Simulation summary

According to DFT (r2SCAN), a Rh substitutional on Al (Rh_Al) in corundum (aluminium oxide) (total magnetization (μB): 2 for q = -2, 1 for q = -3) (remark: one charge is never the lowest (negative U); such energies were too low in their lab check) has a vertical defect-to-conduction-band transition energy, initial charge -3 of 2.84 eV and a classical (Franck-Condon) emission energy for radiative hole capture at charge -3 of 4.31 eV.
At the DFT (r2SCAN) level, a vacancy of O next to interstitial H in beta-Ga2O3 in C2/m (on the O site with 4 Ga neighbours at a mean 2.01 Å, net spin 0 μB at charge +3 and 1 μB at charge +2, in a metastable form at charge +2) (remark: one charge is never the lowest (negative U); the pair isn't bound at some charges; such energies were too low in their lab check) shows a vertical defect-to-conduction-band transition energy, initial charge +2 of 1.31 eV.